First-principles data

r²SCAN+rVV10 predicts that an F atom (bonded to C; one of 2 alike) of intact adsorbed CF3 on clean (110)-oriented RuAl surface (adsorbate coverage of 1.00 per nm²) (remark: at best metastable, as a reacted form is lower) has a F–C bond length of 1.35 Å and a z − z(top heavy atom of the adsorbate-free surface) of 2.8 Å.
ωB97M-V/SMD//B3LYP-D4 predicts that the aqueous oxidation of the Ge-Si bond of GeH(SiH3)F-SiH3 (a cluster model of SiGe) by H2O2 (3 further explicit waters, etchant at 1 mol/L, multistep oxidation) (remark: this method missed its lab check; in ωB97M-V/SMD it lies below a neighboring minimum, so is no barrier from that side) has a Gibbs free energy of the first transition state (Si-O bond formation and 2 H transfers) relative to the separated reactants at 25 °C of 74.9 kJ mol⁻¹.
unimolecular rate theory on r²SCAN-D4//PBE0-D3(BJ) predicts that gaseous Al(CH3CH(CH2)CH3)2(MeCp) (10 Pa in 100 Pa of N2) (remark: the same calculation in ωB97M-V missed its lab check on main-group rates) has a common logarithm of the total one-step unimolecular decomposition rate constant, in s⁻¹, at 100 °C of -4.1, a common logarithm of the total one-step unimolecular decomposition rate constant, in s⁻¹, at 200 °C of -0.5, a common logarithm of the total one-step unimolecular decomposition rate constant, in s⁻¹, at 300 °C of 1.9, a common logarithm of the total one-step unimolecular decomposition rate constant, in s⁻¹, at 400 °C of 3.6 and a temperature giving a total first-order rate constant of 0.01 s⁻¹ for one-step unimolecular decomposition of 155 °C.
PBEsol ΔSCF on r²SCAN+rVV10 geometries predicts that a Cl atom (bonded to 3 Mo of the surface) of reacted SiMe3Cl (split into C3H9Si (on Mo) and Cl (on Mo)) on uncovered (110) face of molybdenum (adsorbate coverage of 0.89 per nm²) (remark: its lab check passed, but had no case like this; other products may be lower) has a Cl 2p3/2 binding energy (referenced to the Fermi level, calibrated to one measured line) of 199.49 eV.
HSE06 gives Ga on a lattice site neighboring Ga on a lattice site (Ga_Si–Ga_Si) in silicon (Si) (charge -1, spin 1/2, about D3d symmetry, nucleus: Si with 4 Si at 2.36 Å, 4.39 Å from the atom with the most spin, mean of 6 alike) a net unpaired spin inside the atomic Voronoi polyhedron of -0.001 electrons.
r²SCAN+rVV10 predicts that a free-standing (010) film of 2 cation layers cut from polar orthorhombic (Pca21) ZrO2 (polar axis c, with 2 × (O replaced by 2 F) on each face per 27 Å² cell) (remark: not checked against measurements; the film left that phase as it relaxed, and what it became depends on the search; rough, as the bare film leaves this phase) has a reaction energy ΔEr of the pristine film with HF, releasing H2O, per O replaced by 2 F (negative if favourable) of -2.503 eV.
HSE06 predicts that substitutional C on the N site neighboring a N vacancy (C_N–V_N) in cubic boron nitride (lowest-energy configuration for each charge state) (remark: not checked against measurements) has a hydrostatic strain-induced shift in formation energy for charge state q = +1 at ΔV/V = -1.5%, with EF at the valence band maximum of 134 meV, a hydrostatic strain-induced shift in formation energy for charge state q = +1 at ΔV/V = +1.5%, with EF at the valence band maximum of -141 meV, a formation energy shift for q = +1 at EF = EV under -2% in-plane biaxial strain on (001), energetically preferred orientation of 253 meV, a formation energy shift for q = +1 at EF = EV under +2% in-plane biaxial strain on (001), energetically preferred orientation of -188 meV, a strain-induced shift in formation energy for the lowest-energy defect orientation, uniaxial stress along [110], -1% strain, q = +1, EF = E_VBM of 82 meV and a strain-induced shift in formation energy for the lowest-energy defect orientation, uniaxial stress along [110], +1% strain, q = +1, EF = E_VBM of -43 meV.
DD-r²SCAN gives a Mo interstitial defect (Mo_i) in monoclinic hafnium oxide (total magnetic moment 1 μB for q = -3 and 0 μB for q = -4) (remark: one charge is never the lowest (negative U); the host also self-traps holes; such values missed their lab check) a PL band width W(0 K) for hole capture by the -4 state of 0.40 eV.
transition-state theory on rev-vdW-DF2//r²SCAN+rVV10 predicts that the reaction RuO4 → RuO3* + O* at a full inhibitor layer of trimethoxy(phenyl)silane (bound by SiPh(OMe)3 → SiC8H11O2* + CH3O*; 1.1 per nm²), less one molecule per cell, on clean TiN (100) facet (1.78 nm² slab cell, gas phase at 10 Pa) (remark: not checked against measurements; an unconfirmed saddle; other bonds change too; with estimated vibrations) has a log10 of the rate constant of the reverse reaction in s⁻¹ at 250 °C of -4.8 and a log10 of the reactive sticking coefficient at 250 °C of 0.0.
PBEsol + Landauer transport gives fcc Cu Σ5 (310)[001] symmetric tilt grain boundary with P segregant (substitutional at Cu site, 1.24 solute atoms/nm²) (remark: the same calculation in r2SCAN missed its lab check on pure metals' clean boundaries; may not be converged) an impurity-induced excess boundary resistance (resistance × area) of 0.091 fΩ m², a resistance–area product (RA) of 0.242 fΩ m², an average electron reflection coefficient of 21.8 % and a Landauer G/A of 0.8986 ×10¹⁵ S/m².
scalar-relativistic MP2 predicts that an isolated pair of neutral Na and Cs atoms (lowest electronic state found, relative to the separate atoms) (remark: not checked against measurements) has an interaction energy at a separation of 2 Å of 4.237 eV, an interaction energy at a separation of 2.2 Å of 2.310 eV, an interaction energy at a separation of 2.4 Å of 1.256 eV, an interaction energy at a separation of 2.6 Å of 0.630 eV, an interaction energy at a separation of 2.8 Å of 0.223 eV and an interaction energy at a separation of 3 Å of -0.052 eV.
rev-vdW-DF2//r²SCAN+rVV10 predicts that GaCl3 adsorbed on amorphous SiO2 with 4.1 OH per nm² (1.45 nm² cell) (remark: not checked against measurements; one patch of a glass that a learned potential made; the slab has a lower form) has an energy change on adsorption of the intact molecule (negative if bound) of -1.14 eV.
optB88-vdW//rev-vdW-DF2 predicts that the reaction Mo((CH3)3CN)(N(CH3)2)2* → Mo((CH3)3CN)(N(CH3)2)* + N(CH3)2* on Si-terminated hexagonal MoSi2(10-11) (remark: the same calculation in rev-vdW-DF2 missed its lab check; only an estimate, as no saddle converged) has a transition-state energy relative to the adsorbed reactant of 0.35 eV.
r²SCAN with HSE06 band edges gives a Li interstitial defect (Li_i) in zinc oxide (ZnO) (remark: a lower state may be missing) a most positive thermodynamically stable charge state of 1 e and a lower limit of the stable charge states of 0.00 e.
HSE06 on r²SCAN geometries gives an O atom (bonded to 1 Ga and 2 Zn at 1.80 to 1.94 Å) in amorphous InGaZnO4 of low density (5.24 g/cm³) (defect-free, quenched sample 8) (remark: such values missed their lab check; a learned potential made the glass) an oxygen-17 quadrupolar coupling C_Q of 5.00 MHz.
LAK on r²SCAN geometries predicts that a Ga atom (bonded to 4 O; 3.16 Å from the defect) at interstitial H (charge +1; as a hydroxyl; nearest metals Ga at 2.4 Å, Zn at 2.6 Å, Zn at 2.8 Å, Ga at 2.8 Å and In at 3.0 Å) in amorphous phase of In-Ga-Zn-O with 1:1:2 cation stoichiometry (remark: such values missed their lab check; a learned potential made the glass) has a C_Q(⁷¹Ga) of -18.3 MHz.